DFT results

Li4Fe3AlO8 (space group P-4m2) by r2SCAN+U => density 4.16 g/cm³, energy above competing phases 17 meV/atom